Calculated properties

Formula & System & Theory & Remark & net growth per cycle (GPC) of Ru at 100 °C [atoms/nm²] \\
\hline
three-reactant thermal ALD of ruthenium on the Ru(0001) facet, with a Ru(CH$_2$CHCHCH$_2$)(CO)$_3$ dose, then a CH$_3$CH$_2$I dose, then a H$_2$ dose & doses: 10 Pa for 2 s then 100 Pa for 10 s then 100 Pa for 10 s, with 5 s purges & a mean-field microkinetic model on r²SCAN+rVV10//rev-vdW-DF2 (worse than guessing on published processes) & this model missed its lab check; the precursor already loosens a ligand as it lands; the model has no sink for the precursor's carbon, so any that stays limits growth; no growth of Ru, with solid C favoured; that may be false, as this functional puts deposition too far uphill; not yet steady & 0.0067 \\